Calculated properties

Crystal; Symmetry; Functional; DOS near EF (about ±0.2 eV) [states/eV per atom]
scandium aluminum phosphide Sc2AlP3; P-6m2, No. 187; rSCAN; 0.159